Compound, Symmetry, System, Functional, Electron affinity χ [eV]
Ca4GeN4(-113), "P-1, no. 2", "outermost layer CaN, subsurface Ca3GeN3, from the bulk band edges", DFT (r2SCAN), 1.47
calcite-type vanadium borate(10-14), -, "outermost layer O, subsurface VBO, from the bulk band edges", hybrid DFT (HSE06), 4.02
C12H24INaO6(01-12), "R-3, no. 148", "outermost layer 2 H (out of H3C), subsurface H (out of H2C2O), C, C (out of HC), H and NaO2I, from the bulk band edges", r²SCAN+rVV10, 0.04
Ba3Sr4O7(107), "Immm, no. 71", "outermost layer O, subsurface Ba3Sr4O5, from the bulk band edges", DFT (r2SCAN), 0.50
Mg4NiO5(101), "C2/m, no. 12", "outermost layer Mg4NiO5, subsurface Mg4NiO5, from the bulk band edges", hybrid DFT (HSE06), 0.32
ZnIn2SnAs4(101), "I-42m, no. 121", "outermost layer a half-occupied layer of Zn, subsurface As, from the bulk band edges", hybrid DFT (HSE06), 4.57
Y2Bi2O7(001), "P21, no. 4", "outermost layer O, subsurface Bi, from the bulk band edges", hybrid DFT (HSE06), 3.97
SrZn2F6(10-10), "P-31m, no. 162", "outermost layer a half-occupied layer of SrF2, subsurface Zn, from the bulk band edges", DFT (r2SCAN), 2.55
TaNiGa(110), "F-43m, no. 216", "outermost layer TaNiGa, subsurface TaNiGa, from the bulk band edges", hybrid DFT (HSE06), 4.30
Y4Zr3O12(10-2), "P1, no. 1", "outermost layer 3 O, subsurface 2 O, from the bulk band edges", hybrid DFT (HSE06), 1.11
PtGaTaO6(110), "P42nm, no. 102", "outermost layer 3 O, subsurface Pt2Ga2Ta2O6, from the bulk band edges", DFT (r2SCAN), 5.84
Ag3FeF8(100), "P1, no. 1", "outermost layer Ag, subsurface F, from the bulk band edges", DFT (r2SCAN), 6.91
AgP2, P21/c, "(001) surface, ending in P over Ag, from the bulk band edges", DFT (r2SCAN), 3.98
Rb2SnAs2(110), "Ibam, no. 72", "outermost layer Rb, subsurface As, from the bulk band edges", hybrid DFT (HSE06), 0.93
SrAs2O6(10-11), "P-31m, no. 162", "outermost layer 2 O, subsurface As, from the bulk band edges", hybrid DFT (HSE06), 3.21
trititanium pentoxide(100), "P2/c, no. 13", "outermost layer O, subsurface Ti and O, from the bulk band edges", r²SCAN+U, 3.26